First-principles data

compound  symmetry  system  theory  remark  formation enthalpy [eV]
Ag₃InMg₂  Cmmm, No. 65  neutral H interstitial, 36-atom cell, chemical potentials of the pure elements  GGA-PBEsol  -  0.4
Al₃Ca₂Ga₄Zn  P-4m2, No. 115  neutral interstitial Ga, 30-atom cell, chemical potentials of the pure elements  vdW-DF-cx  doubtful: it includes the strain energy of another functional's geometry  2.1
AlPt₄Si₃Sr₂  P-4m2, No. 115  neutral Pt vacancy (site 1 of 3), 30-atom cell, chemical potentials of the pure elements  PET-OMat-S (machine-learned potential)  -  1.9
Sc3HfAl8  Cm  neutral Al vacancy (site 4 of 4), 36-atom cell, from the pure elements  MS-PBEl  doubtful: it includes the strain energy of another functional's geometry  1.9
Ca3Mg2Ag  C2/m  neutral B interstitial, 36-atom cell, from the pure elements  r²SCAN+SOC  doubtful: it includes the strain energy of another functional's geometry  1.2
Mg₄N₈Nb₃Zr  R-3m, No. 166  neutral N vacancy (next to 3 Mg, 2 Nb and 1 Zr), 32-atom cell, chemical potentials of the pure elements  r²SCAN+SOC  doubtful: it includes the strain energy of another functional's geometry  3.4
TiSn3S4Se4  Pm  neutral S vacancy (site 1 of 4), 24-atom cell, from the pure elements  rVV10  -  1.3
Ge₄S₂SeTe  R3m, No. 160  neutral S on the Se site, 32-atom cell, chemical potentials of the pure elements  HSE  doubtful: it includes the strain energy of another functional's geometry  0.1